SOGGA predicts that cubic Fe12Mn3Ni (Pm-3m, cubic) has a net spin moment of 1.82 μB per atom.
HISS predicts that tetragonal CdCrRh4Ga2 (P4/mmm, tetragonal) has a net spin moment of 0.00 μB per atom.
hybrid DFT (HSE06) predicts that triclinic V8O15 (P-1, triclinic) (ε_[010] = +1.5%, uniaxial) has a net spin moment of 0.43 μB per atom.
TPSS predicts that tetragonal Nb4Fe5Ge (P4/mmm, tetragonal) has a net spin moment of 0.45 μB per atom.
HISS gives rhombohedral Co5In2Ni (R3m, rhombohedral) (biaxial ε∥ = -2%, (10-10) plane) (remark: doubtful: the cells may be in different spin or electronic states, so their differences needn't come from the stated change) a net spin moment of 1.31 μB per atom.
hybrid DFT (HSE06) gives Cu3Sn4GeO8 (Pm) (at 3 GPa) a net spin moment of 0.06 μB per atom.
DFT (PBEsol) predicts that trigonal RuCo6Ag3 (P3m1, trigonal) (ε_[1-100] = +3.6%, uniaxial) has a net spin moment of 0.92 μB per atom.
PBE+U predicts that KVWO6 (Ima2) has a net spin moment of 0.00 μB per atom.
DFT (PBEsol) gives Co6Sn5Al (Cmmm) (spins alternating (001) planes) a net spin moment of 0.00 μB per atom.
DFT (PBEsol) gives orthorhombic FeMnPtAu5 (Pmm2, orthorhombic) a net spin moment of 0.90 μB per atom.
WC predicts that tetragonal Mn2FeCoP4 (I-4, tetragonal) has a net spin moment of 0.28 μB per atom.
vdW-DF-cx gives tetragonal KCrF2Cl2 (P4/mmm, tetragonal) (lattice parameters set to KTiF2Cl2 values) a net spin moment of 0.50 μB per atom.